Simulation summary

Q: What does r2SCAN+rVV10 on rescaled r2SCAN geometries give for F trapped at a vacancy of Mo in MoC [P-6m2] (remark: not checked against measurements)?
A: The log10 of the vacancy concentration per host atom required to trap 50% of the F at 100 °C is -55.1, the log10 of the vacancy concentration per host atom required to trap 50% of the F at 400 °C is -30.9 and the log10 of the vacancy concentration per host atom required to trap 50% of the F at 800 °C is -19.7.

Task: estimate the r2SCAN+rVV10 on rescaled r2SCAN geometries result for F bound to the Ni vacancy in Ni<sub>2</sub>Al<sub>3</sub> [P-3m1] (remark: not checked against measurements).
Answer: log10 of the vacancy concentration per host atom required to trap 50% of the F at 100 °C -14.6, log10 of the vacancy concentration per host atom required to trap 50% of the F at 400 °C -8.3 and log10 of the vacancy concentration per host atom required to trap 50% of the F at 800 °C -5.4

Task: estimate the RPBE on rescaled r2SCAN geometries result for F bound to the C vacancy in tantalum hemicarbide [P-3m1] (remark: not checked against measurements).
Answer: log10 of the vacancy concentration per host atom required to trap 50% of the F at 100 °C -16.0, log10 of the vacancy concentration per host atom required to trap 50% of the F at 400 °C -9.4 and log10 of the vacancy concentration per host atom required to trap 50% of the F at 800 °C -6.3

Task: estimate the r2SCAN result for F bound to the B vacancy in titanium diboride [P6/mmm] (remark: not checked against measurements).
Answer: log10 of the vacancy concentration per host atom required to trap 50% of the F at 100 °C -47.9, log10 of the vacancy concentration per host atom required to trap 50% of the F at 400 °C -26.7 and log10 of the vacancy concentration per host atom required to trap 50% of the F at 800 °C -16.9